First-principles data

Formula; Symmetry; Case; Theory; Remark; Result
tetragonal germanium(IV) oxide; -; diffusion of the F_O-V_O complex, path: the lowest for long-range travel along one line, charge +3; HSE; "the pair may not be bound; a rival form or path lies close; not checked against measurements"; "volume of migration, defined as +∂Em/∂p 2.1 Å3; slope of migration energy vs. tensile biaxial strain in the (001) plane 36 meV/%; (∂Em/∂ε)_min over orientations, uniaxial stress along [100], tension positive -14 meV/%; upper limit over orientations of the slope of hopping barrier versus tensile strain, uniaxial loading along [100] 34 meV/%"
initially bare NiAl(110), after adsorbing 8.7 N per nm²; -; 0.92 nm² cell; r²SCAN+rVV10; "a rebuilt layer, which a real surface needn't reach; from a provisional projection; r2SCAN+rVV10's magnetism here may be an artefact; this coverage is unstable against its neighbours, or a lower structure was missed"; "mean Al–Ni back-bond ICOHP on the unmodified surface (bonds that stay intact, surface Al later lifted and bonded to 3 added N) -1.62 eV; mean ICOHP of unbroken Al–Ni backbonds after surface modification (lifted surface Al bound to 3 added N) -0.72 eV"
the aqueous oxidation of the Si-Si bond of SiH2(OH)-SiH2OH (a cluster model of silicon) by H2O2; -; 3 further explicit waters, etchant at 1 mol/L, multistep oxidation; B3LYP-D4/C-PCM; this method missed its lab check; Gibbs energy change at 25 °C on going from the structure at the foot of the ωB97M-V barrier to the one at its top 75.8 kJ/mol
SiH2(NMe2)2 adsorbed on amorphous HfO2 with 6.7 OH per nm²; -; molecularly adsorbed at 0.84 per nm²; HSE06-D3//r²SCAN+rVV10; "not checked against measurements; one small patch, and a learned potential made the glass"; ΔE_ads (negative means binding) -1.28 eV
Pt₂Al₃; P-3m1; -; TASK; not checked against measurements; "a-axis ρ₀λ figure of merit in the constant-mean-free-path approximation 14.4 ×10⁻¹⁶ Ω m²; ρλ along the c axis at constant λ 29.8 ×10⁻¹⁶ Ω m²; direction-averaged ρ₀λ product (constant mean free path approximation) 17.4 ×10⁻¹⁶ Ω m²"
reaction MoCp(CO)(NO)* → MoCp(CO)* + NO* on Mo(110); -; -; harmonic transition-state theory on optB88-vdW//rev-vdW-DF2; "the same calculation in rev-vdW-DF2 missed its lab check on barriers; an earlier saddle may be higher"; "log10(kf/s⁻¹) at 200 °C 3.7; log10(kf/s⁻¹) at 300 °C 5.3; log10(kf/s⁻¹) at 400 °C 6.5"
diamond cubic elemental silicon; -; fluorine-gold pair (Fᵢ–Au_Si), charge 0, spin 1, about Cs symmetry, nucleus: Si with 4 Si at 2.34 to 2.36 Å, 3.74 Å from the atom with the most spin; DD-PBE0 on HSE06 geometries; the ground state is unsure; spin density integrated over the atom's Voronoi cell 0.043 electrons
reaction CHCHCHCHC* + O* → CCHCHCHC* + OH* on the Co(0001) surface; -; -; RPBE//rev-vdW-DF2; not checked against measurements; reaction energy with each species adsorbed separately -0.36 eV
Si₄₀O₄₀N₁₈C₁₀H₁₄ model of amorphous SiOCN with 11 at.% hydrogen; -; reaction Si-C + H2O → Si-OH + H-C of one molecule with one Si-C bond, at one 1.98 Å bond picked for a low transition state and for a low product, with the attacked Si bonded to 2 O, 1 N and 1 C, and the leaving C to 2 H and 2 Si at angles of 97°, 109° and 140° to the bond; PBE0-D3(BJ) on r²SCAN+rVV10 geometries; "not checked against measurements; the glass is a bond-switching model"; energy of the molecular precursor state relative to the gas-phase molecule plus the empty glass -0.62 eV
rutile iridium(IV) oxide; -; (101) single crystal, transport along [010], fully diffuse surface scattering (p = 0); r²SCAN + a Boltzmann size-effect model; "not checked against measurements; its bulk resistivity comes from a calculation that missed its lab check"; "resistivity at 295 K for a film thickness of 5 nm 15.4 μΩ cm; resistivity at 295 K for a film thickness of 10 nm 11.5 μΩ cm; resistivity at 295 K for a film thickness of 20 nm 9.34 μΩ cm"
zinc-blende Si₀.₅Ge₀.₅; -; hydrogen-carbon pair (Hᵢ–C_Si), an ordered alloy, charge 0, spin 1/2, about C3v symmetry, nucleus: Si with 4 Ge at 2.39 to 2.40 Å, 5.81 Å from the atom with the most spin, mean of 3 alike; DD-PBE0 on HSE06 geometries; the isotropic part lacks core polarization; "isotropic HFCC of ²⁹Si -27.8 MHz; anisotropic ²⁹Si hyperfine constant b (A∥ = a + 2b) -2.79 MHz"
otherwise clean GaAs(111)B-2×2; -; reaction C2H5* → C2H5(g) (desorption of a radical) at a surface As adatom, an adjacent As free of adsorbates, cell area 1.66 nm²; r²SCAN+rVV10; -; length of the As-C bond before it breaks 2.01 Å